Calculated properties

decomposition of surface-bound CH₃CH(CH₃)OH to surface-bound CH₃C(CH₃)OH and H on Rh(111) with 6.0 coadsorbed Cl atoms per nm², slab cell with a surface area of 1.01 nm²
functional: rev-vdW-DF2
remark: this method missed its lab check on clean surfaces' barriers; the barrier may be too high, as the path starts above the reactants' lowest state; the barrier may be too low, as DFT didn't follow the whole path; any barrier to entering the layer is left out
transition-state energy referenced to the vapour-phase reactant: 0.17 eV

decomposition of surface-bound CH₃CH₂OH to surface-bound CH₃CH₂O and H on Mo(110) with 10.7 coadsorbed O atoms per nm², slab cell with a surface area of 1.12 nm²
functional: RPBE//rev-vdW-DF2
remark: the layer has a lower arrangement that the search missed; any barrier to entering the layer is left out
transition-state energy referenced to the vapour-phase reactant: 0.60 eV

splitting of surface-bound SiH₃Cl into surface-bound SiH₂Cl and H on the Ni/Si-terminated (111) face of NiSi already carrying 7.8 adsorbed nickel atoms per square nanometer, slab cell with a surface area of 1.16 nm²
functional: optB88-vdW//rev-vdW-DF2
remark: the same calculation in rev-vdW-DF2 missed its lab check on clean surfaces' barriers; the saddle is mainly another motion than the bond's breaking
transition-state energy referenced to the vapour-phase reactant: -1.33 eV

SiH₂I₂(ads) → SiH₂I(ads) + I(ads) on Si-terminated tetragonal MoSi₂(112), PF₃-precovered at 4.0 nm⁻², slab cell with a surface area of 1.24 nm²
functional: optB88-vdW//rev-vdW-DF2
remark: the same calculation in rev-vdW-DF2 missed its lab check on clean surfaces' barriers; the layer has a lower arrangement that the search missed; the surface itself rearranges; counts from the reactant's rearranged layer; the top may be too high, as its layer is in a higher form than the reactant's; the search may have missed a lower arrangement of the layer; any barrier to entering the layer is left out; only an estimate, as no saddle converged
transition-state energy referenced to the vapour-phase reactant: -0.27 eV

reaction Al(N(CH3)2)3* → Al(N(CH3)2)2* + N(CH3)2* on Al/Sc-terminated Al3Sc(111) precovered with 2.0 Me-amd per nm², 2.03 nm² cell, Me-amd: N,N'-dimethylacetamidinate
functional: RPBE//rev-vdW-DF2
transition-state energy referenced to the vapour-phase reactant: 2.00 eV
change in transition-state energy from the clean surface, with both energies relative to the gas: 1.76 eV

dissociation of adsorbed SiHCl₃ into SiHCl₂* and Cl* on Si-terminated Mo₃Si(110) bearing 3.7 N(CH₃)₂ per nm², slab cell with a surface area of 1.35 nm²
functional: RPBE//rev-vdW-DF2
remark: the barrier may be too high, as the path starts above the reactants' lowest state; the search may have missed a lower arrangement of the layer; a lower path may have been missed; DFT didn't follow the whole path
transition-state energy referenced to the vapour-phase reactant: 2.45 eV

the reaction SiHI3* → SiHI2* + I* on Si-terminated HfSi(210) (axes b < c < a)
functional: rev-vdW-DF2
remark: this method missed its lab check; it probably has a faster way to split; further bonds break past the saddle
transition-state energy referenced to the vapour-phase reactant: -2.43 eV

dissociation of adsorbed IrCl(CO)₃ to adsorbed IrCl(CO)₂ and CO on the Ir(111) surface with C₂H₅ preadsorbed at a coverage of 3.9 nm⁻², slab cell with a surface area of 1.03 nm²
functional: r2SCAN+rVV10//rev-vdW-DF2
remark: the same calculation in rev-vdW-DF2 missed its lab check on clean surfaces' barriers; the layer rearranges into a higher form than its reference, and a lower one may exist
transition-state energy referenced to the vapour-phase reactant: -3.04 eV
change in transition-state energy from the clean surface, with both energies relative to the gas: 0.89 eV

surface reaction SiH₂I₂_ads → SiHI₂_ads + H_ads on C54-type TiSi₂(131) terminated by both Si and Ti atoms (axis convention a < b < c)
functional: optB88-vdW//rev-vdW-DF2
remark: the same calculation in rev-vdW-DF2 missed its lab check; it probably has a faster way to split
transition-state energy referenced to the vapour-phase reactant: -1.88 eV

Si₃H₈(ads) → SiH₃SiHSiH₃(ads) + H(ads) on Si-terminated tetragonal WSi₂(112), CO-precovered at 9.6 nm⁻², slab cell with a surface area of 1.24 nm²
functional: RPBE//rev-vdW-DF2
remark: the layer has a lower arrangement that the search missed; the surface itself rearranges; counts from the reactant's rearranged layer; the top may be too high, as its layer is in a higher form than the reactant's; the search may have missed a lower arrangement of the layer; may include a further rebuilding of the surface; the layer is metastable; the top lies below the separated reactants or products
transition-state energy referenced to the vapour-phase reactant: 2.00 eV
change in transition-state energy from the clean surface, with both energies relative to the gas: 1.30 eV

the reaction Si2Cl6* → SiCl2SiCl3* + Cl* on Si-terminated CoSi2(111) precovered with 2.7 Me-amd per nm², 1.49 nm² cell, Me-amd: N,N'-dimethylacetamidinate
functional: RPBE//rev-vdW-DF2
remark: the layer has a lower arrangement that the search missed; the barrier may be too low, as DFT didn't follow the whole path
transition-state energy referenced to the vapour-phase reactant: 1.12 eV

reaction NiCp(NO)* → Ni(NO)* + (Cp)* on Ni-terminated δ-Ni2Si(100) (axes b < a < c) precovered with 2.9 N(CH3)2 per nm², slab cell with a surface area of 1.05 nm²
functional: r2SCAN+rVV10//rev-vdW-DF2
remark: the same calculation in rev-vdW-DF2 missed its lab check on clean surfaces' barriers; the barrier may be too high, as the path starts above the reactants' lowest state; the layer rearranges into a higher form than its reference, and a lower one may exist; a lower path, on which other bonds change too, may exist
transition-state energy referenced to the vapour-phase reactant: -1.11 eV
change in transition-state energy from the clean surface, with both energies relative to the gas: 0.96 eV

the reaction Co(iPr-dad)2* → Co(iPr-dad)* + iPr-dad* on Co/Si-terminated CoSi(100) precovered with 0.6 iPr-dad per nm², 1.56 nm² cell, iPr-dad: 1,4-diisopropyl-1,4-diazabutadiene
functional: rev-vdW-DF2
remark: this method missed its lab check on clean surfaces' barriers; close to its periodic image, so may depend on the cell's size; a lower path may have been missed; any barrier to entering the layer is left out; only an estimate, as no saddle converged
transition-state energy referenced to the vapour-phase reactant: -0.03 eV

reaction Ru(cymene)(chd)* → Ru(chd)* + cymene* on Ru(10-15) precovered with 5.9 O per nm², 1.69 nm² cell, chd: 1,3-cyclohexadiene, cymene: p-cymene
functional: optB88-vdW//rev-vdW-DF2
remark: the same calculation in rev-vdW-DF2 missed its lab check on clean surfaces' barriers; the barrier may be far too high, as the path may not begin at the reactant's lowest pose; the layer rearranges into a higher form than its reference, and a lower one may exist; the search may have missed a lower arrangement of the layer; the path may rise further; only an estimate, as no saddle converged
transition-state energy referenced to the vapour-phase reactant: -2.65 eV

the reaction Cu(P(CH3)3)(acac)* → Cu(acac)* + P(CH3)3* on Al-terminated θ-CuAl2(001) precovered with 1.6 acac per nm², 1.83 nm² cell, acac: acetylacetonate
functional: rev-vdW-DF2
remark: this method missed its lab check on clean surfaces' barriers; the saddle has no imaginary mode on a rigid slab; the surface itself rearranges; any barrier to entering the layer is left out
transition-state energy referenced to the vapour-phase reactant: -2.97 eV

*N₂O → *NO + *N over Pt(111)
functional: RPBE//rev-vdW-DF2
remark: an earlier saddle may be higher
transition-state energy referenced to the vapour-phase reactant: 0.90 eV

reaction TiCl4* → TiCl3* + Cl* on Al-terminated γ-TiAl(110) precovered with 3.7 CH3CH(CH2)CH3 per nm², slab cell with a surface area of 1.37 nm²
functional: RPBE//rev-vdW-DF2
remark: the barrier may be too high, as the path starts above the reactants' lowest state; the surface itself rearranges; the layer rearranges into a higher form than its reference, and a lower one may exist; may include a further rebuilding of the surface; any barrier to entering the layer is left out
transition-state energy referenced to the vapour-phase reactant: 1.85 eV

dissociation of adsorbed Al(CH₃)₂Cl into adsorbed Al(CH₃)₂ and adsorbed Cl on the Al-terminated (100) surface of RuAl precovered with 5.6 Cl per nm², slab cell with a surface area of 1.07 nm²
functional: rev-vdW-DF2
remark: this method missed its lab check on clean surfaces' barriers; the search may have missed a lower arrangement of the layer; any barrier to entering the layer is left out; only an estimate, as no saddle converged
transition-state energy referenced to the vapour-phase reactant: -0.66 eV

the reaction cyclo[C(CH3)(SiCl3)CHCHCHCH]* → (MeCp)* + SiCl3* on Sc/Si-terminated ScSi(010) (axes c < a < b)
functional: RPBE//rev-vdW-DF2
remark: the path may rise further; the barrier may be far too high, as the path may not begin at the reactant's lowest pose; only an estimate, as no saddle converged
transition-state energy referenced to the vapour-phase reactant: 0.42 eV

dissociation of adsorbed SiH₂I₂ into adsorbed SiH₂I and I on the F-covered, Si-terminated NbSi₂(10-12) surface (16.3 F nm⁻²), slab cell with a surface area of 1.53 nm²
functional: RPBE//rev-vdW-DF2
remark: the layer has a lower arrangement that the search missed; the surface itself rearranges; the layer rearranges into a higher form than its reference, and a lower one may exist; may include a further rebuilding of the surface; only an estimate, as no saddle converged
transition-state energy referenced to the vapour-phase reactant: 3.03 eV

dissociation of adsorbed Al(C₂H₅)₃ into adsorbed Al(C₂H₅)₂ and C₂H₅ on the Al/Rh-terminated RhAl(110) surface bearing 5.9 Cl atoms per nm², slab cell with a surface area of 1.01 nm²
functional: optB88-vdW//rev-vdW-DF2
remark: the same calculation in rev-vdW-DF2 missed its lab check on clean surfaces' barriers; the saddle has no imaginary mode on a rigid slab; the layer rearranges into a higher form than its reference, and a lower one may exist; any barrier to entering the layer is left out
transition-state energy referenced to the vapour-phase reactant: -0.88 eV

CH₃Br* → CH₃* + Br* on the Si-terminated Mo₅Si₃(110) surface
functional: RPBE//rev-vdW-DF2
transition-state energy referenced to the vapour-phase reactant: 0.42 eV

reaction SiH₂I₂* → SiHI₂* + H* on Si-terminated PtSi(011) (axes b < a < c) precovered with 17.7 Pt per nm², slab cell with a surface area of 1.58 nm²
functional: r2SCAN+rVV10//rev-vdW-DF2
remark: the same calculation in rev-vdW-DF2 missed its lab check on clean surfaces' barriers; the saddle is mainly another motion than the bond's breaking
transition-state energy referenced to the vapour-phase reactant: -1.47 eV
change in transition-state energy from the clean surface, with both energies relative to the gas: -1.17 eV